Sr6AuN in C2/m, C substituting for N, 1 in 4
functional: hybrid DFT (HSE06)
mean density of states in a window of roughly ±0.4 eV centred on E<sub>F</sub>: 0.636 states/eV per atom